Calculated properties

HSE06 predicts that orthorhombic Nb6Mo5Cu (No. 71) has a density of states within about 0.4 eV of the Fermi energy of 0.583 states/eV per atom.

PBEsol gives tetragonal TaNb2Mn3 (No. 123) a density of states within about 0.4 eV of the Fermi energy of 0.467 states/eV per atom.